Simulation summary

Crystal  Symmetry  Theory  Remark  E_f [eV atom⁻¹]  expt.
HgZn₂SSe₂  P3m1  DFT-PBEsol  -  -0.5  -
VWN  P31m  r2SCAN+rVV10  -  -0.7  -
TaTi₃Si₂Ge₂  Pmmm  DFT-r2SCAN  -  -0.4  -
BaPt₅  P6/mmm  OFR2  -  -0.5  -
SnCdSeTe  P4mm  DFT-HSE06  -  -0.4  -
Mo₂SSe₂Te  R3m  DFT (LDA)  doubtful: it includes the strain energy of another functional's geometry  -0.7  -
ordered CdGa₀.₅Al₀.₅  C2/m  PBEsol+D3  doubtful: it includes the strain energy of another functional's geometry  0.0  -
Ta₄Nb₂C₃  P3m1  PET-OMAD-S (machine-learned potential)  -  -0.6  -
ordered RuSi₀.₅Ge₁.₅  P3m1  DFT-PBEsol  -  0.1  -
KAgO₂  C2/m  MS-PBEl  -  -0.7  -
YScTa  I4mm  DFT-r2SCAN  -  0.2  -
Ga₄PAsSb₂  P-4m2  WC  -  -0.2  -
Rh₅Au  P4/mmm  optB88-vdW  -  0.1  -
Ti₃Ru₂Au  P4/mmm  RPA@r2SCAN  -  -0.6  -
Ni2Si  Fm-3m  RPA@r2SCAN  -  -0.3  Ni2Si (orthorhombic, Pnma): formation enthalpy -34.1 kcal/mol (298 K)
Ta₂NbB₄  Immm  RPA@r2SCAN  -  -0.8  -
TiFeCuIn  F-43m  OFR2  not the ground state  -0.1  -
BaSrZn  F-43m  AM05  -  0.1  -
dicesium selenide (Cs₂Se)  Fm-3m  WC  -  -1.3  -
Ti2MoTe6  C2/m  MACE-MPA-0 (machine-learned potential)  doubtful: it includes the strain energy of another functional's geometry  -0.5  -
Ag3VS2Se2  Cmm2  DFT (LDA)  doubtful: it includes the strain energy of another functional's geometry  -0.3  -
YCuAs  P6₃/mmc  optB88-vdW  -  -0.9  -
Mn2FeSn  F-43m  TM  -  0.1  -
Zr₃Ir₂In₃  P-62m  mBEEF  doubtful: it includes the strain energy of another functional's geometry  -0.7  -